DFT results

rev-vdW-DF2 predicts that ferromagnetic Ni(100) with one Ni atom at a depth of 5.2 Å replaced by Al has a height h of Al above the top atoms of the bare surface of -5.18 Å, an off-site displacement of Al of 0.02 Å, an Al–Ni NN distance of 2.47 Å, a net Bader charge of Al of 1.93 e, a change in the slab's magnetic moment of -2.4 μB and a maximum host-atom displacement of 0.04 Å.